Task: estimate the r²SCAN result for GaFeTa4 [P4/mcc].
Answer: Fermi-level DOS including spin-orbit effects 0.65 per eV per atom